{"compound": "Ca3CoRhO6", "space_group": "R-3c, #167", "method": "DFT-r2SCAN", "computed minimum direct band gap [eV]": 0.12, "computed band-gap energy (incl. SOC) [eV]": 0.06}